Calculated properties

We ran DFT (r2SCAN) on AgScS2 in C2/m and found that its hole effective mass along the b axis is 0.23 m₀, its hole effective mass at 12° from the a* axis is 0.55 m₀ and its mh at 12° to [001] is 0.90 m₀.
When NaReH2Cl8 in P-1 is calculated with r2SCAN+rVV10, the effective mass of holes at an angle of 3° to [110] is 1.1 m₀ and the effective mass of holes at an angle of 3° to [1−10] is 4.6 m₀.